Simulation summary

Formula	Symmetry	System	Method	Remark	Result
Re2 cluster adsorbed on clean AlN(10-10)	-	lowest form found, unreacted with the surface	DFT (PBEsol)	the same calculation in r2SCAN+rVV10 missed its lab check	energy gain per atom on clustering of isolated adatoms (positive if clustering is favourable) 1.75 eV; reaction energy for cluster(N) → cluster(N−1) + isolated adatom, all adsorbed 3.49 eV; formation energy per atom with respect to bulk metal 3.64 eV; cohesive energy per atom of the adsorbed cluster, including its bonding to the surface, vs. free atoms (positive = bound) 5.15 eV
monoclinic HfO2	P2_1/c	In–F complex (In_Hf–F_O), charge -2, on the O site with 3 Hf at 2.04 to 2.14 Å	DFT (r2SCAN)	such values missed their lab check, which had only other elements; the frozen core may make Hf's shifts 10 to 20% too large	initial-state ΔEB(Hf 4f), defective minus perfect crystal, for a single atom 2.2 Å from the defect centre (lower signed value of 2 site types there) -0.22 eV; Hf 4f BE shift vs. defect-free bulk in the initial-state approximation (single atom 2.2 Å from the defect centre, higher-valued of 2 environments at this distance) -0.13 eV; Hf 4f binding energy shift relative to defect-free bulk in the initial-state approximation (single atom 3.3 Å from the defect centre) -0.20 eV; Hf 4f binding energy shift relative to defect-free bulk in the initial-state approximation (single atom 4.4 Å from the defect centre) -0.52 eV